[mBJ] SnGe2ZnO4 (space group Pmm2): mh* (harmonic average over directions) = 1.116 mₑ